Simulation summary

| Crystal | Case | Method | Remark | Result |
|---|---|---|---|---|
| a-Al<sub>3</sub>O<sub>3</sub>N | reaction Al-O + H2 → Al-H + H-O of one molecule with one Al-O bond, for one 1.9 Å Al–O bond chosen for its low-energy transition state, attacked Al coordinated by 5 O, leaving O by 3 Al, Al–O–Al angles 122° and 145° to that bond | PBE0-D3(BJ) on r²SCAN+rVV10 geometries | a learned potential made the glass | calculated gamma-point energy gap of the simulation cell before exposure to the molecule 5.35 eV |
| extra W atom in phosphosilicate glass with one P to eight Si | charge q = +2, E<sub>F</sub> − E<sub>VBM</sub> = E<sub>g</sub>/2, mean of the per-cell minimum-energy sites | r2SCAN | not checked against measurements; the glass is a bond-switching model | insertion energy relative to bulk W 5.69 eV; E<sub>sol</sub> (ref. free W atom) -2.23 eV |